Within HSE06 hybrid DFT, Tc replacing Zr (TcZr) in monoclinic zirconium oxide (charge +1, spin 1, about C1 symmetry, nucleus: O with 1 Tc at 1.92 Å and 2 Zr at 2.16 to 2.23 Å, 1.92 Å from the atom with the most spin) is found to have a net p spin on the atom (in its PAW sphere) of 0.050 electrons.